Calculated properties

Q: What does HSE06 on r2SCAN geometries give for an O atom (bonded to 2 In, 1 Ga and 1 Zn at 1.85 to 2.30 Å) in a-InGaZnO (In:Ga:Zn = 1:1:2) (pristine structure from quench run 2) (remark: such values missed their lab check; a learned potential made the glass)?
A: The ¹⁷O quadrupolar coupling constant C_Q is -2.64 MHz.

Q: What does DFT-r2SCAN give for an O atom (bonded to 1 In and 2 Ga; 3.82 Å from the defect) at interstitial H (charge +1; as a hydroxyl; nearest metals In at 2.4 Å, Zn at 2.5 Å, Zn at 2.6 Å, In at 2.6 Å and Ga at 2.7 Å) in amorphous-phase InGaZnO4 (remark: such values missed their lab check; a learned potential made the glass)?
A: The ¹⁷O quadrupolar coupling constant C_Q is 5.07 MHz and the η (EFG) is 0.68.

Q: What does HSE06 on r2SCAN geometries give for an O atom (bonded to 2 In and 2 Zn; 3.99 Å from the defect) at an O vacancy holding one H (charge +1; as H on metal; the missing O was bonded to 2 In, 1 Ga and 1 Zn; nearest metals In at 2.1 Å, In at 2.3 Å, Ga at 2.3 Å, Zn at 3.0 Å and Zn at 3.4 Å) in amorphous In-Ga-Zn oxide (In:Ga:Zn = 2:1:3) (remark: such values missed their lab check; a learned potential made the glass)?
A: The ¹⁷O quadrupolar coupling constant C_Q is 3.43 MHz.

Q: What does HSE06 on r2SCAN geometries give for an O atom (bonded to 2 In and 1 Ga at 1.88 to 2.19 Å) in a-InGaZnO (In:Ga:Zn = 2:2:1) (pristine structure from quench run 6) (remark: such values missed their lab check; a learned potential made the glass)?
A: The ¹⁷O quadrupolar coupling constant C_Q is 5.04 MHz.

Task: estimate the LAK on r2SCAN geometries result for an O atom (bonded to 3 In at 2.07 to 2.13 Å) in a-InGaZnO (In:Ga:Zn = 3:2:1) (pristine structure from quench run 2) (remark: such values missed their lab check; a learned potential made the glass).
Answer: ¹⁷O quadrupolar coupling constant C_Q 5.75 MHz

Q: What does HSE06 on r2SCAN geometries give for an O atom (bonded to 1 In and 3 Zn at 1.95 to 2.42 Å) in amorphous InZnO_x (In/Zn = 1/1) (pristine structure from quench run 4) (remark: such values missed their lab check; a learned potential made the glass; the sign means little, as η is near 1)?
A: The ¹⁷O quadrupolar coupling constant C_Q is 4.11 MHz.

Q: What does DFT-r2SCAN give for an O atom (bonded to 2 Ga and 2 Zn; 2.60 Å from the defect) at an O vacancy holding one H (charge -1; as H on metal; the missing O was bonded to 1 In, 1 Ga and 2 Zn; nearest metals Zn at 1.6 Å, In at 1.6 Å, Zn at 2.1 Å, Zn at 2.4 Å and Ga at 2.9 Å) in a-InGaZnO (In:Ga:Zn = 1:1:4) (remark: such values missed their lab check; a learned potential made the glass; it may ionize in a larger cell; metals trap two of the electrons, and in HSE06 such forms are almost never as stable as charge +1)?
A: The ¹⁷O quadrupolar coupling constant C_Q is 3.32 MHz and the η (EFG) is 0.62.

Q: What does HSE06 on r2SCAN geometries give for an O atom (bonded to 3 Ga and 1 Zn at 1.89 to 2.29 Å) in a-InGaZnO (In:Ga:Zn = 1:4:1) (pristine structure from quench run 1) (remark: such values missed their lab check; a learned potential made the glass)?
A: The ¹⁷O quadrupolar coupling constant C_Q is -4.42 MHz.

Q: What does LAK on r2SCAN geometries give for an O atom (bonded to 3 In and 1 Ga; 3.35 Å from the defect) at an O vacancy (charge 0; the missing O was bonded to 3 In and 1 Zn; nearest metals In at 1.9 Å, In at 2.0 Å, In at 2.4 Å, Zn at 2.7 Å and Ga at 3.6 Å) in a-InGaZnO (In:Ga:Zn = 4:1:1) (remark: such values missed their lab check; a learned potential made the glass; it may ionize in a larger cell)?
A: The ¹⁷O quadrupolar coupling constant C_Q is -3.10 MHz.

Q: What does LAK on r2SCAN geometries give for an O atom (bonded to 3 Ga and 1 Zn; 2.85 Å from the defect) at interstitial H (charge -1; as H on metal; nearest metals Ga at 1.6 Å, Zn at 1.8 Å, Ga at 3.0 Å, Ga at 3.3 Å and Zn at 3.4 Å) in a-InGaZnO (In:Ga:Zn = 1:3:2) (remark: such values missed their lab check; a learned potential made the glass; usually not the lowest form at this charge)?
A: The ¹⁷O quadrupolar coupling constant C_Q is 1.63 MHz.

Task: estimate the DFT-r2SCAN result for an O atom (bonded to 3 In and 1 Zn at 2.00 to 2.26 Å) in amorphous In-Ga-Zn oxide (In:Ga:Zn = 2:1:1) (defect-free, quenched sample 3) (remark: such values missed their lab check; a learned potential made the glass).
Answer: ¹⁷O quadrupolar coupling constant C_Q 3.20 MHz and η (EFG) 0.88

Task: estimate the DFT-r2SCAN result for an O atom (bonded to 4 In at 2.15 to 2.27 Å) in amorphous In-Ga-Zn oxide (In:Ga:Zn = 3:1:2) (defect-free, quenched sample 3) (remark: such values missed their lab check; a learned potential made the glass).
Answer: ¹⁷O quadrupolar coupling constant C_Q 3.45 MHz and η (EFG) 0.37